At the DFT-HSE06 level, Se on S's site beside a vacancy of S across the layer in free-standing monolayer 2H-WS2 (remark: such values missed their lab check) shows an acceptor ionization energy (0/-1) of 2.01 eV, an E_c − ε(0/-1) of 0.35 eV and a (0/-1) charge transition level relative to the vacuum level of -4.10 eV.
At the DFT-HSE06 level, a C atom (bonded to 4 Si at 1.88 to 1.92 Å; 4.8 Å from the defect's centre; 1.0 Å into the 4H-SiC from the interface) at interstitial H (charge +1; 1.3 Å into the amorphous SiO2 from the interface) in a stack of SiO₂ on (1-100)-oriented SiC (4H polytype) (remark: one small model of the interface) shows a q_IAO(C) in the ground state of -1.11 e.
At the G0W0@ωB97X-D3(BJ)//ωB97X-D3(BJ) level, gaseous MoO(Me-amd) (name: (N,N'-dimethylacetamidinato)oxomolybdenum) (remark: not checked against measurements) shows an E_B of occupied level 13 (numbered from the HOMO, degenerate levels grouped) of 12.6 eV, an E_B of occupied level 14 (numbered from the HOMO, degenerate levels grouped) of 12.6 eV, an E_B of occupied level 15 (numbered from the HOMO, degenerate levels grouped) of 14.1 eV, an E_B of occupied level 16 (numbered from the HOMO, degenerate levels grouped) of 14.5 eV, an E_B of occupied level 17 (numbered from the HOMO, degenerate levels grouped) of 14.9 eV and an E_B of occupied level 18 (numbered from the HOMO, degenerate levels grouped) of 15.2 eV.
According to rev-vdW-DF2, CH₃CH₂I on I/Ru(0001) at an I precoverage of 4.9 atoms/nm² (cell cross-section 1.02 nm^2) has a net QTAIM charge on the adsorbate of 0.09 e, a ΔΦ_ads of -0.55 eV and a highest harmonic vibrational frequency of the adsorbate of 3064 1/cm.
According to transition-state theory on r2SCAN+rVV10, the reaction GeH3CH3(g) → GeH2CH3* + H* (dissociative adsorption) at neighbouring atoms of two dimers in one row (bare Si and bare Si) on otherwise H-covered Si(001)-2×1 (2.36 nm² cell) (remark: this method missed its lab check on barriers) has a log10 of the rate constant in s⁻¹ from the adsorbed state at 800 °C of 11.7 and a log10 of the rate constant in s⁻¹ from the adsorbed state at 1000 °C of 11.7.
At the DFT-r2SCAN level, the C_As–Hᵢ complex in cubic BAs in F-43m, cubic (charge 0, C3v symmetry, atom: the defect's C, with 1 H and 3 B as neighbours) shows a highest local vibrational mode (LVM) frequency with only this atom allowed to move of 680 1/cm, a ν̃_E (intermediate-stiffness axis, all other atoms fixed) of 678 1/cm and a single-atom vibrational frequency in the softest direction with all other atoms frozen of 678 1/cm.
According to binary-encounter-Bethe (BEB) theory on G0W0 levels//ωB97X-D3(BJ), gaseous LiCl (name: lithium chloride) (remark: not checked against measurements) has a total electron ionization cross section at 10 eV of 0.0242 Å², a total electron ionization cross section at 12 eV of 0.891 Å², a total electron ionization cross section at 15 eV of 2.22 Å², a total electron ionization cross section at 20 eV of 3.81 Å², a total electron ionization cross section at 30 eV of 5.53 Å² and a total electron ionization cross section at 50 eV of 6.46 Å².
At the DD-PBE0 on HSE06 geometries level, Al on La's site next to interstitial H in hexagonal La2O3 in P-3m1 (charge 0, spin 1/2, about C1 symmetry, nucleus: La with 7 O at 2.33 to 2.80 Å and 1 H at 2.69 Å, with the most spin) (remark: this charge is never the stable one; the cell is far too small for this state; the isotropic part lacks core polarization) shows a ¹³⁹La isotropic hyperfine coupling constant of 52.1 MHz and a b(¹³⁹La) (A∥ = a_iso + 2b) of 10.8 MHz.
According to rev-vdW-DF2//r2SCAN+rVV10, the reaction Hf* + 4 F* + 3 HCOOH(g) → Hf vacancy + HfF(HCOO)3(g) + 3 HF(g) at a top Hf atom (originally bonded to 6 F) on amorphous HfOF2 (1.39 nm² cell) (remark: r2SCAN+rVV10 missed its lab check on which materials etch; one site of one small amorphous model) has a ΔE_overall per atom removed of 2.88 eV.
At the PBE0-D3(BJ)//ωB97X-D3(BJ) level, the gas-phase dissociative ionization e⁻ + CrCp(CO)(NO) → CrCp(CO) + NO⁺ + 2 e⁻ (remark: not checked against measurements) shows a reaction threshold energy from thermochemistry at 0 K of 11.53 eV.
At the r2SCAN+rVV10//rev-vdW-DF2 level, SiHCl3 adsorbed on Si-terminated tetragonal MoSi2(112) precovered with 3.6 (Cp) per nm² (1.65 nm² cell) (remark: the same calculation in rev-vdW-DF2 missed its lab check on clean surfaces; the search may have missed a lower arrangement of the layer) shows an adsorbate binding energy (negative = attractive) of -0.37 eV.
According to LAK on r2SCAN geometries, F-43m BP with [Si_P] = 2.7×10²¹ cm⁻³ (6.25% of P sites) (periodic charge-neutral doping, pristine r2SCAN lattice constants, SOC not included) (remark: the same calculation in HSE06 missed its lab check) has a hole Drude effective mass of 0.464 m₀ and an intraband plasma frequency of 2.82 eV.
According to DFT-HSE06, interstitial molecular O₂ in amorphous gallium zinc oxide (Ga:Zn = 1:1) (remark: a learned potential made the glass; not checked against measurements; it may sooner change its charge at most sites; a lower hop is often missed; one hop doesn't show how mobile it is) has a standard deviation of the lowest single-hop O₂ migration barrier over void-adjacent sites in charge state 0 of 0.51 eV.
According to DFT-r2SCAN, a Zn atom (bonded to 4 O; 3.56 Å from the defect) at an O vacancy (charge 0; the missing O was bonded to 3 In and 1 Zn; nearest metals In at 1.9 Å, Zn at 1.9 Å, In at 2.1 Å, In at 3.2 Å and Zn at 3.5 Å) in a-In–Ga–Zn–O with cation ratio In:Ga:Zn = 3:2:1 (remark: such values missed their lab check; a learned potential made the glass; it may ionize in a larger cell) has a ⁶⁷Zn quadrupolar coupling constant C_Q of -19.9 MHz and an electric field gradient asymmetry parameter of 0.28.
At the r2SCAN ΔSCF level, an In atom (with a share of the trapped electrons; neighbours O at 2.14, 2.18, 2.20 and 2.51 Å; nearest metal Ga at 2.67 Å; 1.65 Å from the defect) at an O vacancy (charge 0; the missing O was bonded to 1 In and 2 Ga; nearest metals Ga at 1.5 Å, In at 1.6 Å, Ga at 2.6 Å, Ga at 3.3 Å and In at 3.4 Å) in amorphous In-Ga-O with In:Ga = 1:1 (remark: not checked against measurements; a learned potential made the glass) shows an In 3d binding energy relative to the average for indium in the defect-free film of -0.02 eV.
At the harmonic transition-state theory on optB88-vdW//rev-vdW-DF2 level, the reaction Al(N(CH3)2)3* → Al(N(CH3)2)2* + N(CH3)2* on Al-terminated RuAl(100) precovered with 2.5 (Cp) per nm² (1.61 nm² cell) (remark: the same calculation in rev-vdW-DF2 missed its lab check on clean surfaces' barriers; may be too fast, as any rise to the separated fragments isn't counted) shows a log₁₀ of the forward rate constant k_f (s⁻¹) at 200 °C of 6.3, a log₁₀ of the forward rate constant k_f (s⁻¹) at 300 °C of 7.8 and a log₁₀ of the forward rate constant k_f (s⁻¹) at 400 °C of 8.8.
At the DFT-HSE06 level, the Nb_Ga defect in GaN (ground-state structure at each charge state q) (remark: not checked against measurements) shows a change in charged-state formation energy at E_F = VBM, q = +1, hydrostatic ΔV/V = -1.5% of 111 meV, a change in charged-state formation energy at E_F = VBM, q = +1, hydrostatic ΔV/V = +1.5% of -106 meV, a ΔE_form (-2% biaxial strain, (001) plane, q = +1, E_F at VBM) of 363 meV, a ΔE_form (+2% biaxial strain, (001) plane, q = +1, E_F at VBM) of -228 meV, a strain-induced shift in formation energy for the lowest-energy defect orientation, uniaxial stress along [100], -1% strain, q = +1, E_F = E_VBM of 81 meV and a strain-induced shift in formation energy for the lowest-energy defect orientation, uniaxial stress along [100], +1% strain, q = +1, E_F = E_VBM of -43 meV.
According to PBEsol on HSE06 geometries, Ti on Al's site in wurtzite AlN in P63mc (charge -1, spin 1, about C3v symmetry, nucleus: Al with 4 N at 1.83 to 1.90 Å, 3.15 Å from the atom with the most spin, mean of 6 alike) (remark: the isotropic part lacks core polarization) has a ²⁷Al Fermi contact coupling A_iso of 8.87 MHz and a b(²⁷Al) = (A_∥ − A_iso)/2 of 0.57 MHz.
According to HSE06 on r2SCAN geometries, an O atom (neighbours Ga at 1.81 Å (which has 3 O), Zn at 1.92 Å (4 O), Zn at 1.95 Å (4 O); 2.14 Å from the defect) at an O vacancy (charge +1; the missing O was bonded to 2 Ga and 1 Zn; nearest metals Ga at 1.7 Å, Ga at 1.8 Å, Zn at 2.1 Å, Zn at 3.1 Å and Ga at 3.3 Å) in amorphous Ga-Zn-O with Ga:Zn = 2:1 (remark: not checked against measurements; a learned potential made the glass; this form is never the stable one in HSE06) has a ¹⁷O a_iso of -63.8 MHz, a smallest-magnitude principal value of the ¹⁷O hyperfine tensor of -47.3 MHz, an intermediate-magnitude principal value of the ¹⁷O hyperfine tensor of -48.1 MHz and a ¹⁷O hyperfine tensor eigenvalue of greatest magnitude of -96.1 MHz.
At the HSE06 ΔSCF on r2SCAN+rVV10 geometries level, a C atom (bonded to 3 H and N; one of 3 alike) of intact adsorbed NMe3 on clean monoclinic ZrO₂(-111) slab (adsorbate coverage of 0.75 per nm²) (remark: its lab check passed, but had no case like this) shows a C 1s binding energy (referenced to the vacuum level of the adsorbate-free surface, calibrated to one measured line) of 291.18 eV.
According to HSE06 on r2SCAN geometries, a Ga atom (bonded to 5 O; to 4 O without the defect; 3.49 Å from the defect) at interstitial H (charge +1; as a hydroxyl; nearest metals Ga at 2.3 Å, Ga at 2.5 Å, In at 2.8 Å, Ga at 2.8 Å and In at 3.3 Å) in amorphous In-Ga-O with In:Ga = 1:5 (remark: such values missed their lab check; a learned potential made the glass; includes a lasting rearrangement of the glass) has a ⁷¹Ga quadrupole coupling constant (C_Q) of 23.6 MHz.
At the B2GP-PLYP-D3(BJ)//ωB97X-D3(BJ) level, the gas-phase dissociative ionization e⁻ + SbCl2(OSiMe3) → SbCl(OSiMe3)⁺ + Cl + 2 e⁻ (remark: not checked against measurements) shows a reaction threshold energy from thermochemistry at 0 K of 10.87 eV.
At the DD-RSH-CAM level, the Mn_Sc defect in ordered Sc₀.₁₂₅Al₀.₈₇₅N in Cm, monoclinic (chemically ordered alloy) (remark: the carriers may be the host's own; a charge may not be stable; this method missed its lab check) shows a highest stable charge q of 3 e.
At the RPBE ΔSCF on r2SCAN+rVV10 geometries level, a Cl atom (bonded to 3 Pt of the surface) of adsorbed atomic Cl on clean Pt(111) surface (adsorbate coverage of 0.94 per nm²) (remark: not checked against measurements) shows a BE(Cl 2p3/2) + Φ(adsorbate-free surface) − BE(Cl 2p3/2, Cl bonded to H in HCl gas) of -3.28 eV.
At the PBEsol + Boltzmann transport with a constant mean free path level, Cu₉Mg₂Y in P6₃/mmc, hexagonal (crystal structure from r2SCAN) (remark: the same calculation in r2SCAN missed its lab check; so anisotropic that a polycrystal's value can lie far from the mean) shows an apparent carrier conc. n_Hall at 295 K (from magnitude of avg. R_H) of 7.43 ×10²² cm⁻³ and a ratio of Hall mobility to mean free path (in nm) at 295 K of 0.634 cm²/Vs.
At the r2SCAN+rVV10 level, the band of the rock of CH3 bonded to N (mixed with the antisymmetric N-C stretch of CH3 bonded to N; the 2nd highest in wavenumber of 3 such; 2 modes per cell) at the reacting site after the step N-H* + HfCp(NMe2)3 → N-Hf(C5H5)(NMe2)2* + HNMe2 on β-Si3N4(0001) with 6.0 NH2 and 6.0 NH per nm² (1.5 nm² cell) (remark: not checked against measurements; the product may have lower forms) shows a per-cell infrared absorption intensity for light polarized normal to the surface of 4.3 km/mol.
According to DFT-PBEsol, Sr-doped wurtzite Zn₀.₆₇Mg₀.₃₃O with Sr on 16.7% of cation sites (cell relaxed to zero stress, single Zn₂₄Mg₁₆Sr₈O₄₈ SQS, all units switched together via the layered hexagonal phase) (remark: the same calculation in r2SCAN+rVV10 missed its lab check; real films switch at far lower fields) has a forward intrinsic coercive field (maximum-slope estimate from the switching path) of 11.5 MV/cm and an E_c,int from the path's maximum slope, backward direction of 13.0 MV/cm.
According to r2SCAN on r2SCAN+rVV10 geometries, a C atom (in C2H5O2; bonded to 3 H and C) of reacted acetic acid (turned into C2H5O2 (with H from the slab, on Si)) on α-cristobalite SiO₂(101) surface carrying 4.9 Si-H per nm² (adsorbate coverage of 0.61 per nm²) (remark: other products may be lower) has a ground-state q_Bader(C) of -0.04 e, a C Bader charge (core-hole state, incl. hole charge) of -1.10 e and an adsorbate Bader electron gain in the core-hole state (overstates charge transfer) of 0.08.
According to RPBE, W on the Al sublattice at the Σ5 (310)[001] symmetric tilt GB of θ-phase CuAl₂ (Γ = 1/0.91 atoms/nm²) (remark: not checked against measurements) has a Δ(2γ_int) per solute atom in the Rice-Wang model, solute at its most stable site on either fracture surface (negative = embrittling) of 0.25 eV.
At the B3LYP-D4/C-PCM with no outer waters level, the [Mg(C₂O₄)(OH)(H₂O)₃]⁻ anion in water (octahedral, singlet, ligand bound by 2 carboxyl O; ligand, in any protonation state: oxalate) shows a largest harmonic wavenumber of 3841 1/cm.
According to ωB97M-V//r2SCAN+rVV10, the reaction O-SnMe3* + H2O → O-SnMe2(OH)* + CH4 (co-reactant's ligand exchange; following O-H* + SnMe4 → O-SnMe3* + CH4; the grafted Sn is bonded to one O of the surface) on hydroxylated rutile SnO₂(110) with 4.7 terminal OH and 4.7 bridging OH per nm² (periodic surface cell, 1.29 nm²) (remark: not checked against measurements; sensitive to the slab's thickness) has an adsorption energy of the reactant before it reacts (negative values mean binding) of -0.67 eV.
According to ωB97M-V/SMD//B3LYP-D4 with 12 explicit outer waters and a learned potential's vibrations, the aqueous conversion of [MoO(H3SiO4)(OH)2(H2O)2] (octahedral, doublet, ligand bound by 1 O, protonated at O ×3) to [MoO(H3SiO4)(OH)2(H2O)] (trigonal bipyramidal, doublet, ligand bound by 1 O, protonated at O ×3) (balanced by liquid water; ligand, in any protonation state: silicate) (remark: not checked against measurements; unsure by about 10 kJ/mol) has a standard Gibbs free energy change at 25 °C of 8.0 kJ/mol.